DFT results

Sn2TaO4Cl [P4/mmm] by r²SCAN → ρ 7.27 g cm⁻³, cohesive energy (E_coh) 5.28 eV per atom
YMgIn [No. 189] by GGA-PBE → ρ 4.92 g cm⁻³, formation energy with respect to competing phases -88 meV/atom, cohesive energy (E_coh) 3.09 eV per atom, D(EF) 0.16 per eV per atom
Ho2RuPt [No. 71] by r²SCAN → ρ 13.17 g cm⁻³, formation energy with respect to competing phases 36 meV/atom, D(EF) 0.38 per eV per atom
ThRu2Si2 [No. 139] by GGA-PBE → ρ 9.36 g cm⁻³, formation energy with respect to competing phases -141 meV/atom, cohesive energy (E_coh) 6.72 eV per atom, D(EF) 0.51 per eV per atom
β-BiAsO4 by r²SCAN → ρ 7.60 g cm⁻³, cohesive energy (E_coh) 4.14 eV per atom [lab value: density = 7.64 g/cm³ (tetrarooseveltite, scheelite type, from X-ray cell)]
SmNi2Si2 [No. 139] by GGA-PBEsol → ρ 7.19 g cm⁻³, D(EF) 0.63 per eV per atom
ZrSiTe [P4/nmm] by r²SCAN → ρ 5.87 g cm⁻³, formation energy with respect to competing phases -37 meV/atom, cohesive energy (E_coh) 5.11 eV per atom, D(EF) 0.23 per eV per atom [lab value: density = 6.309 g/cm³ (tetragonal, X-ray density from lattice parameters)]
KHf2N3 [No. 164] by r2SCAN+rVV10 → ρ 8.83 g cm⁻³, cohesive energy (E_coh) 6.46 eV per atom
Pt2Mo-type MoNi2 by r²SCAN → ρ 9.83 g cm⁻³, formation energy with respect to competing phases 6 meV/atom, cohesive energy (E_coh) 5.02 eV per atom, D(EF) 0.69 per eV per atom
YRe2 [No. 227] by GGA-PBE → ρ 13.57 g cm⁻³, formation energy with respect to competing phases 27 meV/atom, cohesive energy (E_coh) 6.80 eV per atom, D(EF) 0.82 per eV per atom
AlSnTaO6 [No. 102] by r2SCAN+rVV10 → ρ 7.23 g cm⁻³, formation energy with respect to competing phases 38 meV/atom, cohesive energy (E_coh) 6.42 eV per atom
CaCuN [No. 131] by r²SCAN → ρ 4.30 g cm⁻³, formation energy with respect to competing phases -65 meV/atom, cohesive energy (E_coh) 4.25 eV per atom
Mo4Sb [No. 129] by r²SCAN → ρ 9.38 g cm⁻³, formation energy with respect to competing phases 39 meV/atom, cohesive energy (E_coh) 4.97 eV per atom, D(EF) 0.38 per eV per atom
Er2CuP2 [No. 194] by r²SCAN → ρ 8.16 g cm⁻³, formation energy with respect to competing phases 49 meV/atom, D(EF) 0.27 per eV per atom
Ce2Hf4W9Re3 [P-3m1] by GGA-PBE → ρ 15.75 g cm⁻³, formation energy with respect to competing phases 80 meV/atom, cohesive energy (E_coh) 7.50 eV per atom, D(EF) 0.78 per eV per atom
CuAlTe2 [P-4m2] by r2SCAN+rVV10 → ρ 5.32 g cm⁻³, formation energy with respect to competing phases 8 meV/atom, cohesive energy (E_coh) 3.61 eV per atom [lab value: CuAlTe2 (chalcopyrite, I-42d): density = 5.5 g/cm³]
CeLu3N4 [No. 221] by GGA-PBE → ρ 10.57 g cm⁻³, formation energy with respect to competing phases 47 meV/atom, cohesive energy (E_coh) 6.39 eV per atom, D(EF) 0.37 per eV per atom
CrB-type HfAl by r²SCAN → ρ 9.09 g cm⁻³, formation energy with respect to competing phases 20 meV/atom, cohesive energy (E_coh) 5.43 eV per atom, D(EF) 0.51 per eV per atom [lab value: density = 9.042 g/cm³ (X-ray)]
Sc3PbO [No. 221] by r²SCAN → ρ 6.69 g cm⁻³, cohesive energy (E_coh) 5.04 eV per atom, D(EF) 1.021 per eV per atom
KCu5S3 [Pmma] by r²SCAN → ρ 4.76 g cm⁻³, formation energy with respect to competing phases 23 meV/atom, cohesive energy (E_coh) 3.69 eV per atom
TiFeRuSi [No. 216] by r²SCAN → ρ 7.84 g cm⁻³, formation energy with respect to competing phases 39 meV/atom, cohesive energy (E_coh) 5.79 eV per atom
ε-Ti2N [P42/mnm] by r²SCAN → ρ 4.95 g cm⁻³, formation energy with respect to competing phases -52 meV/atom, cohesive energy (E_coh) 6.18 eV per atom, D(EF) 0.45 per eV per atom [lab value: density = 4.913 g/cm³ (X-ray density)]
Ag2ZrCl6 [No. 162] by r2SCAN+rVV10 → ρ 3.82 g cm⁻³, cohesive energy (E_coh) 3.73 eV per atom
La2Pt2O7 [No. 227] by LDA → ρ 9.23 g cm⁻³
MoGa4 [No. 229] by r²SCAN → ρ 6.26 g cm⁻³, cohesive energy (E_coh) 3.57 eV per atom, D(EF) 0.04 per eV per atom
Tb2ThNi2 [No. 127] by r²SCAN → ρ 9.97 g cm⁻³, formation energy with respect to competing phases 49 meV/atom, D(EF) 0.87 per eV per atom
Ba2P7I [No. 11] by r2SCAN+rVV10 → ρ 3.59 g cm⁻³, formation energy with respect to competing phases 119 meV/atom, cohesive energy (E_coh) 3.83 eV per atom
Cu3Au-type TiIr3 by GGA-PBE → ρ 17.83 g cm⁻³, formation energy with respect to competing phases -182 meV/atom, cohesive energy (E_coh) 7.54 eV per atom, D(EF) 0.73 per eV per atom
TlF [Pbcm] by vdW-DF-cx → ρ 8.81 g cm⁻³, formation energy with respect to competing phases -197 meV/atom [lab value: density = 8.36 g/cm³ (293 K)]
S phase (MgCuAl2) by r²SCAN → ρ 3.62 g cm⁻³, D(EF) 0.271 per eV per atom
half-Heusler MnNiSb by r²SCAN → ρ 7.65 g cm⁻³, formation energy with respect to competing phases -120 meV/atom, cohesive energy (E_coh) 3.86 eV per atom, D(EF) 0.29 per eV per atom [lab value: density = 7530 kg/m³ (C1_b half-Heusler)]
KCaRu4P4 [No. 65] by r²SCAN → ρ 5.59 g cm⁻³, formation energy with respect to competing phases 37 meV/atom, cohesive energy (E_coh) 5.01 eV per atom, D(EF) 0.32 per eV per atom